## orthorhombic AlLiNa2P2 (Cmce, no. 64)
r²SCAN results
rms displacement along one axis at 0 K (Na): 0.073 Å
rms displacement along one axis at 0 K (Li): 0.085 Å
rms displacement along one axis at 0 K (Al): 0.051 Å
rms displacement along one axis at 0 K (P): 0.052 Å

## triclinic Mg2MnNbO6 (P1, no. 1), 600 K
r2SCAN+U results
frequency below which heat is carried in 100 nm grains (50%): 100 cm-1
frequency below which heat is carried in 100 nm grains (90%): 300 cm-1

## monoclinic Cd3SeTe2 (Cc, no. 9)
r2SCAN + spin-orbit coupling results
remark: The undoped crystal's own electrons and holes change the coefficient by 10 μV/K or more up to 10¹⁸ per cm³ at 900 K, and the second set's often at heavier doping and lower temperature too. Those values hang on the gap, and on giving electrons and holes the same relaxation time. r2SCAN usually makes a gap too narrow. HSE06 gives these bands a gap of 1.23 eV
undoped Seebeck coefficient (best conducting, 600 K): -515 μV/K
undoped Seebeck coefficient (best conducting, 900 K): -344 μV/K
undoped Seebeck coefficient (second, 600 K): -568 μV/K
undoped Seebeck coefficient (second, 900 K): -375 μV/K
undoped Seebeck coefficient (third, 600 K): -575 μV/K
undoped Seebeck coefficient (third, 900 K): -384 μV/K

## Sn2Se3S (P-1), holes
HSE06 + spin-orbit coupling results
Seebeck coefficient at 600 K (doping 1e+18 per cm³): 743 μV/K
Seebeck coefficient at 600 K (doping 1e+19 per cm³): 545 μV/K
Seebeck coefficient at 600 K (doping 1e+20 per cm³): 348 μV/K
Seebeck coefficient at 600 K (doping 1e+21 per cm³): 155 μV/K